Calculated properties

SiO2(101) surface (α-cristobalite) bearing 4.9 OH/nm² as single silanols, reaction O-SbCl2* + H → O-SbCl* + HCl (ligand's removal by a hydrogen atom; following O-H* + SbCl3 → O-SbCl2* + HCl; the grafted Sb is bonded to one O of the surface), 1.63 nm² cell / ωB97M-V//r2SCAN+rVV10 with a CCSD(T) cluster correction (remark: not checked against measurements) / adsorption energy before reaction (negative if bound) 0.01 eV / ΔE_rxn from the separated reactants to the separated products -0.75 eV / pre-desorption reaction energy, from separated reactants to adsorbed products -1.11 eV / desorption energy E_des (gaseous product) 0.36 eV